DFT results

LiCo2Ga in I4/mmm | DFT (r2SCAN) | shear modulus G 68 GPa | Young modulus 172 GPa
Rh5Ga2Si in Pbam | r2SCAN, from the Fermi surface | average plasma frequency 2.80 eV